First-principles data

PBEsol against the same mixture relaxed again gives Fr2InCmCl6 in #225 (compare: mixture) a PBEsol energy relative to the mixture of competing phases of 30 meV atom⁻¹.

PBEsol against the same mixture relaxed again gives Ta2Ni3CuGa2 in #224 (compare: mixture) a PBEsol energy relative to the mixture of competing phases of 65 meV atom⁻¹.

PBEsol against the same mixture relaxed again gives YPt7Al4 in I4/mmm (compare: mixture) a PBEsol energy relative to the mixture of competing phases of 44 meV atom⁻¹.

PBEsol against the same mixture gives Ti2NiB3 in Cmcm (compare: mixture) a PBEsol energy relative to the mixture of competing phases of 25 meV atom⁻¹.

PBEsol against the same mixture gives Cr3SiP2 in #62 (compare: mixture) a PBEsol energy relative to the mixture of competing phases of 54 meV atom⁻¹.

PBEsol against the same mixture relaxed again predicts that cubic niobium(IV) carbide (compare: mixture) has a PBEsol energy relative to the mixture of competing phases of 12 meV atom⁻¹.

PBEsol against the same mixture relaxed again gives NbCoB in #189 (compare: mixture) a PBEsol energy relative to the mixture of competing phases of -46 meV atom⁻¹.

PBEsol against the same mixture relaxed again gives YPt4In in #216 (compare: mixture) a PBEsol energy relative to the mixture of competing phases of 19 meV atom⁻¹.